Simulation summary

r2SCAN+rVV10 run on tetragonal (P42/nmc) HfO2 doped with 6.25 at.% Ce (cation basis), clamped to the polar phase's (111) plane at +2% biaxial strain, in its own lowest orientation, one quasi-random Hf30Ce2O64 cell (remark: not checked against measurements; the tetragonal cell is distorted, and is tetragonal only on average) finished: smallest pseudocubic lattice constant = 5.084 angstrom, middle pseudocubic lattice parameter = 5.121 angstrom, largest of the three pseudocubic cell lengths = 5.222 angstrom
r2SCAN+rVV10 run on Sr-doped antipolar orthorhombic Pbca HfO2 with 3.12% Sr on the cation sites and 1.56% charge-compensating O vacancies on the O sites, clamped to the polar phase's (001) plane at 0% biaxial strain, in its own lowest orientation, one quasi-random Hf31SrO63 cell (remark: not checked against measurements) finished: smallest pseudocubic lattice constant = 5.022 angstrom, middle pseudocubic lattice parameter = 5.065 angstrom, largest of the three pseudocubic cell lengths = 5.243 angstrom
DFT-LDA run on monoclinic (P21/c) Hf0.5Zr0.5O2, clamped to the polar phase's (001) plane at +1% biaxial strain, in its own lowest orientation, one quasi-random Hf16Zr16O64 cell (remark: not checked against measurements) finished: smallest pseudocubic lattice constant = 5.047 angstrom, middle pseudocubic lattice parameter = 5.179 angstrom, largest of the three pseudocubic cell lengths = 5.250 angstrom
DFT (PBEsol) run on Y,Ta:HfO2, orthorhombic Pbcn, 6.25% Y + 6.25% Ta on cation sites, stress-free, one quasi-random Hf28Y2Ta2O64 cell (remark: not checked against measurements) finished: smallest pseudocubic lattice constant = 4.919 angstrom, middle pseudocubic lattice parameter = 5.206 angstrom, largest of the three pseudocubic cell lengths = 5.720 angstrom
DFT-LDA run on tetragonal (P42/nmc) HfO2 doped with 6.25 at.% Si (cation basis), clamped to the polar phase's (111) plane at -1% biaxial strain, in its own lowest orientation, one quasi-random Hf30Si2O64 cell (remark: not checked against measurements; the tetragonal cell is distorted, and is tetragonal only on average) finished: smallest pseudocubic lattice constant = 4.996 angstrom, middle pseudocubic lattice parameter = 5.024 angstrom, largest of the three pseudocubic cell lengths = 5.139 angstrom
r2SCAN+rVV10 run on tetragonal Hf0.5Zr0.5O2:Y,Ta (P42/nmc, 6.25% Y and 6.25% Ta relative to all cations), stress-free, one quasi-random Hf14Zr14Y2Ta2O64 cell (remark: not checked against measurements) finished: smallest pseudocubic lattice constant = 5.075 angstrom, middle pseudocubic lattice parameter = 5.082 angstrom, largest of the three pseudocubic cell lengths = 5.199 angstrom
HSE06 hybrid DFT run on tetragonal ZrO2:Y,Nb (P42/nmc, 6.25% Y and 6.25% Nb relative to all cations), stress-free, one quasi-random Zr28Y2Nb2O64 cell (remark: not checked against measurements) finished: smallest pseudocubic lattice constant = 5.083 angstrom, middle pseudocubic lattice parameter = 5.096 angstrom, largest of the three pseudocubic cell lengths = 5.208 angstrom
DFT (PBEsol) run on non-polar orthorhombic (Pbcn) HfO2 with Ni on 6.25% of the cation sites and compensating vacancies on 3.12% of the O sites, stress-free, one quasi-random Hf30Ni2O62 cell (remark: not checked against measurements) finished: smallest pseudocubic lattice constant = 4.942 angstrom, middle pseudocubic lattice parameter = 5.172 angstrom, largest of the three pseudocubic cell lengths = 5.619 angstrom
DFT-LDA run on antipolar orthorhombic (Pbca) Hf0.5Zr0.5O2 with Al on 6.25% of the cation sites and compensating vacancies on 1.56% of the O sites, clamped to the polar phase's (001) plane at -1% biaxial strain, in its own lowest orientation, one quasi-random Hf15Zr15Al2O63 cell (remark: not checked against measurements) finished: smallest pseudocubic lattice constant = 4.928 angstrom, middle pseudocubic lattice parameter = 5.033 angstrom, largest of the three pseudocubic cell lengths = 5.127 angstrom
r2SCAN meta-GGA run on antipolar Pbca HfO2 co-doped with 3.12% Y and 3.12% Gd on the cation sublattice and charge-compensated by 1.56% vacancies on the O sublattice, stress-free, one quasi-random Hf30YGdO63 cell (remark: not checked against measurements) finished: smallest pseudocubic lattice constant = 5.024 angstrom, middle pseudocubic lattice parameter = 5.093 angstrom, largest of the three pseudocubic cell lengths = 5.246 angstrom
DFT-LDA run on tetragonal (P42/nmc) ZrO2:Sc with Sc at a cation-site fraction of 6.25% and compensating V_O at an O-site fraction of 1.56%, clamped to the polar phase's (001) plane at -3% biaxial strain, in its own lowest orientation, one quasi-random Zr30Sc2O63 cell (remark: not checked against measurements) finished: smallest pseudocubic lattice constant = 4.865 angstrom, middle pseudocubic lattice parameter = 5.045 angstrom, largest of the three pseudocubic cell lengths = 5.131 angstrom
DFT (PBEsol) run on Sc-doped monoclinic Hf0.5Zr0.5O2 (P21/c) with Sc on 6.25% of cation sites and charge-compensating vacancies on 1.56% of O sites, clamped to the polar phase's (001) plane at -1% biaxial strain, in its own lowest orientation, one quasi-random Hf15Zr15Sc2O63 cell (remark: not checked against measurements) finished: smallest pseudocubic lattice constant = 4.984 angstrom, middle pseudocubic lattice parameter = 5.181 angstrom, largest of the three pseudocubic cell lengths = 5.319 angstrom
r2SCAN+rVV10 run on t-HfO2 (space group P42/nmc) co-doped with 12.5% Gd and 6.25% Ce on cation sites plus 3.12% compensating V_O per O site, stress-free, one quasi-random Hf26Gd4Ce2O62 cell (remark: not checked against measurements; the tetragonal cell is distorted, and is tetragonal only on average) finished: smallest pseudocubic lattice constant = 5.122 angstrom, middle pseudocubic lattice parameter = 5.128 angstrom, largest of the three pseudocubic cell lengths = 5.209 angstrom
DFT-LDA run on Ti-substituted ZrO2 (monoclinic, P21/c) with a Ti cation fraction of 6.25%, clamped to the polar phase's (111) plane at +1% biaxial strain, in its own lowest orientation, one quasi-random Zr30Ti2O64 cell (remark: not checked against measurements) finished: smallest pseudocubic lattice constant = 4.882 angstrom, middle pseudocubic lattice parameter = 5.029 angstrom, largest of the three pseudocubic cell lengths = 5.256 angstrom
DFT (PBEsol) run on tetragonal (P42/nmc) ZrO2 with Pb on 3.12% of the cation sites and compensating vacancies on 1.56% of the O sites, stress-free, one quasi-random Zr31PbO63 cell (remark: not checked against measurements) finished: smallest pseudocubic lattice constant = 5.082 angstrom, middle pseudocubic lattice parameter = 5.082 angstrom, largest of the three pseudocubic cell lengths = 5.190 angstrom
r2SCAN+rVV10 run on monoclinic P21/c ZrO2 co-doped with Ge (3.12%) and Ti (3.12%) on the cation sublattice, stress-free, one quasi-random Zr30GeTiO64 cell (remark: not checked against measurements) finished: smallest pseudocubic lattice constant = 5.119 angstrom, middle pseudocubic lattice parameter = 5.185 angstrom, largest of the three pseudocubic cell lengths = 5.315 angstrom